Calculated properties

TiWO5 in C2/m by r2SCAN+rVV10 → atomic volume 12 Å3/atom